DFT results

formula & case & functional & remark & harmonic vibrational wavenumber ν̃ [cm^-1] \\
\hline
α-cristobalite SiO₂(101) surface with 4.9 single silanol groups per nm² & loss peak (mostly the antisymmetric deformation of CH3 bonded to Si) in the infrared difference spectrum (after less before, reacting groups only, field normal to the surface, 20 cm-1 line width) of the step O-SiMe3* + SiCl4 → O-SiCl3* + SiMe3Cl (earlier: SiMe3(NMe2) binds at O-H and loses NMe2 as HNMe2), 1.6 nm² cell & r²SCAN+rVV10 & such values missed their lab check in r2SCAN+rVV10; the product may have lower forms & 1464 \\